[LAK on r2SCAN geometries] low-density a-InGaZnO₄ (ρ = 4.75 g/cm³), Ga atom (bonded to 4 O; 2.35 Å from the defect) at interstitial H (charge -1; as a hydroxyl; nearest metals Ga at 2.4 Å, Ga at 2.5 Å, Zn at 2.5 Å, Zn at 3.2 Å and In at 3.4 Å) (remark: such values missed their lab check; a learned potential made the glass; metals trap two of the electrons, and in HSE06 such forms are almost never as stable as charge +1; includes a lasting rearrangement of the glass): ⁷¹Ga quadrupole coupling C_Q (eQV_zz/h) = 21.8 MHz